DFT results

Formula  Symmetry  Functional  ΔHf [eV atom⁻¹]
tetragonal Ba3Tm2O5F2  I4/mmm, #139  r2SCAN  -3.66
monoclinic AuSn4Te2Se  P2/m, #10  r2SCAN+rVV10  -0.24
Nb2Ru5Ir  Pbam  r2SCAN  -0.25
Ni2Mn3Cr(PO4)6  P1  r2SCAN+U  -2.19
tetragonal CrFe4Al3  P4/mmm, #123  r2SCAN  -0.07
cubic CaPdZn4  F-43m, #216  r2SCAN  -0.40
Sc2Hf3TiN6  C2/m  r2SCAN  -2.03
VIr2Pt  P4/mmm  r2SCAN  -0.49
tetragonal ScFeRh14  P4/mmm, #123  r2SCAN  -0.17
Ta4Nb5In  P4/mmm  r2SCAN  -0.01
monoclinic Pt(NH3)2(OH)2Cl2  P2_1/m, #11  r2SCAN+rVV10  -0.71
tetragonal K3ZnH5  I4/mcm, #140  r2SCAN  -0.32
Y6Cu2Ag  Immm  r2SCAN  -0.15
monoclinic Ni3ZnSi5  C2/c, #15  r2SCAN  -0.37
trigonal RbIrCdH6  P312, #149  r2SCAN  -0.27
orthorhombic Ga2CrSbO8  Cmmm, #65  r2SCAN+U  -1.85
Ti6FeP2  P-62m  r2SCAN  -0.77
orthorhombic LaAuIn4  Cmcm, #63  r2SCAN  -0.52
KCo(HCO2)3  C2/c  r2SCAN+U  -1.22
Sr3Ce2HfAs6  C2/m  r2SCAN+rVV10  -1.45
trigonal KLiSbBr6  P312, #149  r2SCAN+rVV10  -1.10
hexagonal Ba2Sr3Al6  P-6m2, #187  r2SCAN  -0.26
tetragonal Cu8Ag  I4/mmm, #139  r2SCAN  0.04
hexagonal Zr10Sn3Sb3  P-62m, #189  r2SCAN  -0.71